compound & symmetry & case & functional & surface formation energy [J/m²] \\
\hline
(010) monoclinic ordered NbAs$_{1.5}$P$_{0.5}$ surface & Cm & 10.0 Å film & r2SCAN & 1.70 \\
(010) orthorhombic CHf$_{2}$N surface & Pmmn & 6.9 Å film & PBE & 1.62 \\